The (001) surface of Fe2GeO5 (space group P-1) was studied in r2SCAN+U, where its ionization energy equals 6.84 eV.